DFT results

Formula  Symmetry  Method  Result
NiFeSe4  C2/m, no. 12  r2SCAN+rVV10  ρλ figure of merit along the worst transport axis 76.5 ×10⁻¹⁶ Ω m²
orthorhombic perovskite barium hafnium sulfide  -  r2SCAN shifted to the HSE06 gap  refractive index n along [100] at λ = 589 nm 2.64; refractive index along the b axis at 589 nm 2.86; n_c(589 nm) 2.67
CaAgSn  P-6m2  r²SCAN  spectral reflectance R(λ) at 450 nm 58 %; spectral reflectance R(λ) at 550 nm 58 %; spectral reflectance R(λ) at 633 nm 56 %; spectral reflectance R(λ) at 650 nm 54 %
BaAu2Se2  I4_1/amd, no. 141  r2SCAN+rVV10  cell volume per atom 28.9 Å³ per atom
SrPtSb  I4_1md, no. 109  r2SCAN+rVV10  wavelength of the dip in R(λ) 640 nm; reflectance R(λ_dip) 41 %
C9H8N2O7  Fdd2  r2SCAN+rVV10  formation energy -0.45 eV/atom
FePd9Bi2  P4/mmm, no. 123  r²SCAN  Fe-3d N(E_F) per eV per Fe atom 1.38; Pd-4d N(E_F) per eV per Pd atom 0.28; Bi-6s N(E_F) per eV per Bi atom 0.035; Bi-6p N(E_F) per eV per Bi atom 0.49
Sr3Pt2Zn3  Cmcm, no. 63  r²SCAN  unscreened Drude plasma energy 3.12 eV; minimum unscreened ħω_p over polarizations 2.30 eV; lowest bulk plasmon energy 6.68 eV; plasmonic FOM (−Re ε/Im ε) at 633 nm 0.29; solar absorptance of an opaque sample 41 %; visible transmittance T_vis at a film thickness of 10 nm 33 %
Cs3AuBr  Ama2, no. 40  r2SCAN+rVV10  average Bader volume of Cs 60.0 Å³; average Bader volume of Au 52.8 Å³; average Bader volume of Br 48.2 Å³
Hf2FeB2  Cmmm, no. 65  r²SCAN  logarithmic volume derivative of the magnetic moment 5.22; bulk modulus B 176 GPa
LaPdSn  P-62m  r²SCAN  shear modulus G 41.0 GPa; Young's modulus 106 GPa; Poisson ratio 0.30; mass density 8.38 g/cc; bulk modulus B 87.4 GPa; A_U 0.11
CrTiO3  P1, no. 1  r2SCAN+U  electron effective mass for density of states calculations 11 m₀; effective DOS N_c (T = 300 K) 9e+20 cm^-3; CB1–CB2 separation within the CBM spin channel 0.06 eV; hole eff. mass 9.7 m₀; density-of-states mass m_d* for holes 15 m₀; effective valence band density of states (300 K) 1.4e+21 cm^-3
TaMo5  C2/m  r²SCAN  spectral width of the hyperbolic regime 0.00 eV; average interband ε₂ between 800 and 2500 nm 30
Ta2As  Pnnm, no. 58  r²SCAN  Ta-5d N(E_F) per eV per Ta atom 0.53; As-4s N(E_F) per eV per As atom 0.013; As-4p N(E_F) per eV per As atom 0.078
C12H8Cl5NO  P-1, no. 2  HSE  theoretical minimum direct band gap 4.28 eV; theoretical band-gap energy (incl. SOC) 4.17 eV
YNiPdSi2  I-4m2, no. 119  r²SCAN  DOS at the Fermi level 0.55 per eV per atom
Ac2UNpN6  Fm-3m, no. 225  r²SCAN  Np spin moment magnitude (with SOC) 1.03 μ_B; net spin moment with SOC 0.95 μB per formula unit
NH4LiPO3F  P21/c  r2SCAN+rVV10  density-of-states mass m_d* for holes 18 m₀; effective valence band density of states (300 K) 2e+21 cm^-3; valence-band separation E_v1 − E_v2 0.00 eV
barium titanium sulfide (BaTiS3)  Cc, no. 9  r²SCAN  electron effective mass at 9° from the normal to the ab plane 0.52 m₀; conduction-band effective mass at 9° from the a axis 1.0 m₀; m_e*[010] 1.8 m₀
Ca2Au3In6  P-62m, no. 189  r²SCAN  spectral width of the hyperbolic regime 0.00 eV; average interband ε₂ between 800 and 2500 nm 50
Y5Mg4Zr  P4/mmm  r²SCAN  closest Y–Mg contact distance 3.28 Å; closest Y–Zr contact distance 3.36 Å
Ni4CuGa  C2/m, no. 12  r²SCAN  closest Ni–Cu contact distance 2.47 Å; closest Ni–Ga contact distance 2.47 Å; shortest Ni–Ni bond length 2.47 Å
K2Sc2Bi2S  I4/mmm  r2SCAN+rVV10  interband contribution to ε_2 at 0.5 eV 3.7; interband contribution to ε_2 at 0.75 eV 3.8; interband contribution to ε_2 at 1 eV 5.1; interband contribution to ε_2 at 1.25 eV 7.1; interband contribution to ε_2 at 1.5 eV 9.6; interband contribution to ε_2 at 2 eV 8.5
Ti6O7  P-1, no. 2  r2SCAN+U  largest on-site spin moment (sphere-integrated) 0.54 μ_B
Ta3GeB2  P6_3/mmc, no. 194  r²SCAN  number of electrons in occupied 5d states per Ta atom 3.9; occupied Ta 5d band centre relative to E_F -3.27 eV; number of electrons in occupied 4s states per Ge atom 1.4; occupied Ge 4s band centre relative to E_F -9.09 eV; number of electrons in occupied 4p states per Ge atom 2.8; occupied Ge 4p band centre relative to E_F -3.40 eV
ordered Hf0.5Zr0.5TaSi  I4mm, no. 107  r²SCAN  number of electrons in occupied 3p states per Si atom 3.0; occupied Si 3p band centre relative to E_F -3.10 eV
La3Ir2Zn9  Immm, no. 71  r²SCAN  interband contribution to ε_2 at 0.5 eV 90; interband contribution to ε_2 at 0.75 eV 58; interband contribution to ε_2 at 1 eV 44; interband contribution to ε_2 at 1.25 eV 32; interband contribution to ε_2 at 1.5 eV 24; interband contribution to ε_2 at 2 eV 16
V3FeCo4  Amm2  r²SCAN  ρλ figure of merit along the worst transport axis 19.0 ×10⁻¹⁶ Ω m²; transport spin polarization 17 %
Ba2Rh4SnSb3  P-4m2  r²SCAN  DOS at the Fermi level 0.60 per eV per atom
Ti5Al3  Cmmm, no. 65  r²SCAN  logarithmic volume derivative of the magnetic moment 8.41; bulk modulus B 111 GPa
K4TlPu3Se8  R-3m  r2SCAN+rVV10  μ_0M 0.35 T; electron spin polarisation at ε_F 87 %
CsTlAsH  P3m1  r2SCAN+rVV10  basal-plane hole effective mass 0.75 m₀; m_h* (∥ c) 1.5 m₀